## monoclinic Cu2HgSnTe2Se2 (space group No. 5)
r2SCAN+rVV10 results
rms displacement of Sn along the a axis at 298 K: 0.106 Å
r.m.s. amplitude of vibration of tin parallel to the b axis at 298 K: 0.113 Å
u$_{rms}$ of Sn along c at 298 K: 0.113 Å
rms displacement of Te along the a axis at 298 K: 0.117 Å
r.m.s. amplitude of vibration of tellurium parallel to the b axis at 298 K: 0.115 Å
u$_{rms}$ of Te along c at 298 K: 0.116 Å

## Rb2CuAuF6 (space group I4/mmm), 197Au Mössbauer spectrum
r2SCAN meta-GGA results
Mössbauer quadrupole splitting of gold: 1.12 mm/s
gold electric field gradient (V$_{zz}$): 10.4 ×10²¹ V/m²
η$_Q$(Au): 0.31

## CuMg$_3$O$_4$ (space group Pm$\bar{3}$m)
r2SCAN meta-GGA results
asymptotic Curie temperature: -20 K

## C$_{16}$H$_{24}$MnN$_6$O$_{10}$S$_4$ (space group P$\bar{1}$)
r2SCAN+SOC results
MCA constant: 0.0030 MJ/m³
magnetocrystalline anisotropy (MCA): 0.011 meV per magnetic atom

## α-NbO$_2$ (space group I4$_1$/a), carbon-for-oxygen substitution, site 16f at 0.01 0.37 0.99, in the growth that favours it most
r2SCAN with HSE06 band edges results
remark: further charges may be stable; The perfect crystal gains by a distortion that a defect or a carrier set off in another calculation, so it is probably unstable at 0 K, and these numbers are for the undistorted form
defect formation energy at the valence band maximum (q = 0): 2.13 eV
defect formation energy at the valence band maximum (q = -1): 3.14 eV
defect formation energy at the valence band maximum (q = -2): 4.21 eV

## PdAuGa$_4$ (space group I4$_1$/amd)
r2SCAN meta-GGA results
magnitude of e²qQ/h at the Au site: 24.2 MHz
max. NQR freq. (Au): 12.1 MHz

## 15R-ZnS, hole carriers
HSE06+SOC results
Seebeck coefficient (1e+19 cm⁻³ doping, 300 K): 347 μV/K

## Na$_2$MnPa$_2$Se$_6$ (space group C2/m)
r2SCAN+rVV10 shifted to the HSE06 gap results
refractive index at 589 nm nearly normal to the ab plane: 2.34
index of refraction at 36° to the a-axis for a wavelength of 589 nm: 2.66
index of refraction at 36° to the b-axis for a wavelength of 589 nm: 2.80